DFT results

Zn diffusion along the Σ = 9 (114)[1-10] symmetric tilt boundary in body-centered cubic Mo
functional: r2SCAN
remark: this method missed its lab check
migration barrier of the pair of substitutional Zn and a vacancy on Mo sites (along [1-10]): 1.20 eV
migration barrier of the pair of substitutional Zn and a vacancy on Mo sites (along [22-1]): 1.67 eV
migration barrier of the Zn interstitial or interstitialcy (along [1-10]): 0.97 eV
migration barrier of the Zn interstitial or interstitialcy (along [22-1]): 1.92 eV